{"compound": "MoSSe", "system": "2D form, under an in-plane biaxial strain of +2%", "method": "rSCAN", "electron affinity [eV]": 4.56}